Re2UB6 (Immm) by the learned potential PET-OMATPES, at its own relaxed structure and not DFT's -> MLIP-relaxed volume 10.08 Å³ per atom, MLIP formation energy (MLIP-relaxed structures) -0.424 eV atom⁻¹, formation energy with respect to competing phases, with relaxations and energies from the same ML interatomic potential 117 meV/atom
U3ThN4 (I4/mmm) by the learned potential PET-OMATPES, at its own relaxed structure and not DFT's -> MLIP-relaxed volume 15.26 Å³ per atom, MLIP formation energy (MLIP-relaxed structures) -1.551 eV atom⁻¹, formation energy with respect to competing phases, with relaxations and energies from the same ML interatomic potential 40 meV/atom
BeBC (P-3m1) by the learned potential PET-MAD, at its own relaxed structure and not DFT's -> MLIP-relaxed volume 6.50 Å³ per atom, MLIP formation energy (MLIP-relaxed structures) 0.054 eV atom⁻¹, formation energy with respect to competing phases, with relaxations and energies from the same ML interatomic potential 249 meV/atom
LiCuAsO4 (Imma) by the learned potential PET-MAD, at its own relaxed structure and not DFT's -> MLIP-relaxed volume 9.71 Å³ per atom, MLIP formation energy (MLIP-relaxed structures) -1.378 eV atom⁻¹, formation energy with respect to competing phases, with relaxations and energies from the same ML interatomic potential 55 meV/atom